Simulation summary

At the r²SCAN level, ZrV2Fe9 (space group R-3m) shows a formation energy of -0.03 eV atom⁻¹.
At the r²SCAN level, Ni2ZnIn (space group Fm-3m) shows a reflectance trough wavelength of 460 nm and a reflectance R(λ_dip) of 24 %.
At the r²SCAN level, YMn2Al2C (space group P4/mmm) shows an Y-site Vzz of 0.30 ×10²¹ V/m², an EFG asymmetry parameter η at the Y site of 0.00, a Mn-site Vzz of -6.58 ×10²¹ V/m², an EFG asymmetry parameter η at the Mn site of 0.37, an abs(CQ) for Mn of 52.5 MHz and a highest NQR transition frequency for Mn of 15.4 MHz.
At the r²SCAN level, Sc3Co5B2 (space group P4/mbm) shows a first-neighbor distance r(Co–B) of 2.05 Å, a first-neighbor distance r(Sc–B) of 2.60 Å and a first-neighbor distance r(Sc–Co) of 2.62 Å.
According to r²SCAN, Sc2PtZn (space group P4/mmm) has an unscreened Drude plasma frequency ħω_p of 4.73 eV, a minimum principal-axis bare plasma energy ħω_p,min of 4.35 eV, a lowest plasmon frequency of 12.92 eV, a localized surface plasmon resonance quality factor −ε1/ε2 at 633 nm of 0.39, an opaque-surface solar absorptance α_sol of 43 % and a visible transmittance T_vis at a film thickness of 10 nm of 39 %.
At the r²SCAN level, Mg3NiAl3Si2 (space group P-62m) shows a reflectance trough wavelength of 520 nm and a reflectance R(λ_dip) of 55 %.
According to r²SCAN, Zn3Al12Ge (space group P4/mmm) has a 3d-projected local density of states at the Fermi level per eV per zinc atom of 0.019, a 3p-projected local density of states at the Fermi level per eV per aluminum atom of 0.25, a 4s-projected local density of states at the Fermi level per eV per germanium atom of 0.11 and a 4p-projected local density of states at the Fermi level per eV per germanium atom of 0.27.
According to r²SCAN, Zr4IrN2 (space group Cmcm) has an unscreened Drude plasma frequency ħω_p of 3.44 eV, a minimum principal-axis bare plasma energy ħω_p,min of 2.05 eV, a lowest plasmon frequency of 15.36 eV, a localized surface plasmon resonance quality factor −ε1/ε2 at 633 nm of 0.13, an opaque-surface solar absorptance α_sol of 44 % and a visible transmittance T_vis at a film thickness of 10 nm of 32 %.
At the r2SCAN+rVV10 level, CsNpSiS4 (space group P-1) shows a calculated smallest valence-to-conduction band separation at the same k-point of 1.90 eV and a calculated energy gap including spin-orbit interaction of 1.67 eV.
According to r²SCAN, Ba2Ga3Sn (space group Pmm2) has an average Bader volume of Ba of 30.1 Å^3, an average Bader volume of Ga of 28.4 Å^3 and an average Bader volume of Sn of 36.9 Å^3.
At the r²SCAN level, scheelite-type EuWO4 shows an atomic volume of 14.2 Å³ per atom.
At the r2SCAN+rVV10 level, CsInCl2F2 (space group P4/mmm) shows a me* (DOS) of 0.44 m_e, a Nc at 300 K of 7.2e+18 cm⁻³, an E_CB2 − E_CB1 of 2.47 eV, an effective hole mass of 5.6 m_e, a hole density-of-states effective mass of 15 m_e and a hole effective density of states (Nv) at 300 K of 1.4e+21 cm⁻³.
At the r2SCAN+rVV10 level, TlAgThBr6 (space group P-31c) shows an average Bader volume of Tl of 32.5 Å^3, an average Bader volume of Ag of 20.1 Å^3, an average Bader volume of Th of 21.4 Å^3 and an average Bader volume of Br of 40.2 Å^3.
At the r2SCAN+rVV10 level, Cs2Y2PaSe6 (space group C2/m) shows a me* (2° from a*) of 1.5 m_e, a me* along b of 1.7 m_e and a conduction-band effective mass at 2° from the c axis of 2.0 m_e.
At the r²SCAN level, Ca3Ta3VN8 (space group R-3m) shows an average net Bader charge per Ca atom of 1.44 e, an average net Bader charge per Ta atom of 2.53 e, an average net Bader charge per V atom of 1.81 e and an average net Bader charge per N atom of -1.72 e.
At the r2SCAN with spin–orbit coupling level, C10H18N2S2 (space group C2/c) shows an electronic band gap at the r2SCAN+SOC level of 1.85 eV.
According to r²SCAN, Sr2YAu4Ga3 (space group P-4m2) has a real part of the dielectric constant at a wavelength of 633 nm of -10 and an ε2 at 633 nm of 17.
According to r²SCAN, VFe2Al5 (space group I4/mmm) has an average net Bader charge per V atom of -0.06 e, an average net Bader charge per Fe atom of -1.16 e and an average net Bader charge per Al atom of 0.48 e.
At the r²SCAN level, Sc4ZrRh (space group C2/m) shows an average net Bader charge per Sc atom of 1.08 e, an average net Bader charge per Zr atom of -1.58 e and an average net Bader charge per Rh atom of -2.72 e.
At the r²SCAN level, LiAgS (space group Fddd) shows an electron effective mass of 0.28 m_e.
At the r²SCAN level, La2Pt6GeB (space group I4mm) shows a bulk modulus B of 153 GPa.
At the r2SCAN+rVV10 level, RbAmS4 (space group P4/nbm) shows an occupied S 3p band center relative to the Fermi level of -3.19 eV.
According to r²SCAN, K3LiZn2F9 (space group P-3m1) has an imaginary part of the dielectric constant due to interband transitions at 0.5 eV of 12, an imaginary part of the dielectric constant due to interband transitions at 0.75 eV of 4.7, an imaginary part of the dielectric constant due to interband transitions at 1 eV of 2.3, an imaginary part of the dielectric constant due to interband transitions at 1.25 eV of 1.2, an imaginary part of the dielectric constant due to interband transitions at 1.5 eV of 0.90 and an imaginary part of the dielectric constant due to interband transitions at 2 eV of 0.20.
According to r²SCAN, La2MgAlN (space group P4/mmm) has a plasma frequency of 2.25 eV, an rms Fermi velocity ⟨v_F²⟩^(1/2) of 4.20 ×10⁵ m/s, a product of resistivity and mean free path of 42.6 ×10⁻¹⁶ Ω m², a lowest Drude plasma frequency of 2.12 eV, a Drude plasma energy (maximum over directions) of 2.48 eV and a ρ0λ along the best axis of 37.2 ×10⁻¹⁶ Ω m².
According to r2SCAN+rVV10, defect chalcopyrite HgIn2Te4 has a shear elastic modulus of 14.8 GPa, a Young's modulus of 38.0 GPa, a Poisson ratio (ν) of 0.28, a mass density of 6.35 g cm⁻³, a bulk modulus of 29.0 GPa and a universal elastic anisotropy (AU) of 0.97. In experiments on it, the density is 6.3 g/cm³ (defect chalcopyrite, structure assignment marked uncertain). In experiments on HgIn2Te4 (defect stannite, I-42m), the bulk modulus is 29.9 GPa (single crystal, ultrasonic pulse superposition).
According to r2SCAN+rVV10 shifted to the HSE06 gap, Rb3Pb2US6 (space group C2/m) has a calculated absorption edge offset above Eg of 0.44 eV, a photon energy hν at the 10 per micron onset of direct absorption of 3.11 eV, an α_dir(589 nm) of 0.00 per μm and a η_max of an ideal 0.5 μm thick solar cell (direct transitions only) of 8.3 %.
According to r²SCAN, BaPt3Al5 (space group Cmcm) has a worst-axis resistivity scaling figure of merit ρ0 × λ of 51.0 ×10⁻¹⁶ Ω m².
At the r²SCAN level, BaInAmO4 (space group P21/c) shows a formation energy relative to the convex hull of 13 meV atom⁻¹, an atomisation energy per atom of 5.22 eV atom⁻¹, a mass density of 8.37 g cm⁻³ and a heat of formation with spin-orbit effects included of -2.662 eV atom⁻¹.
At the r2SCAN shifted to the HSE06 gap level, Ba2InAlO5 (space group Imma) shows a photon energy hν at the 1 per micron onset of direct absorption of 4.15 eV, a calculated absorption edge offset above Eg of 0.90 eV, a photon energy hν at the 10 per micron onset of direct absorption of 5.24 eV, an α_dir(589 nm) of 0.00 per μm and a η_max of an ideal 0.5 μm thick solar cell (direct transitions only) of 0.0 %.
At the r²SCAN level, Ni8BP2 (space group C2/m) shows an average net Bader charge per Ni atom of 0.12 e, an average net Bader charge per B atom of -0.25 e and an average net Bader charge per P atom of -0.35 e.
According to r²SCAN, RhZn6 (space group Cmmm) has a real part of the dielectric constant at a wavelength of 633 nm of -0.93 and an ε2 at 633 nm of 14.
At the r2SCAN+rVV10 level, K2Pd3Te4 (space group Fmmm) shows a hole effective mass along [010] of 0.46 m_e, an effective mass of holes in the a direction of 0.69 m_e and an effective hole mass along the crystallographic c axis of 0.90 m_e.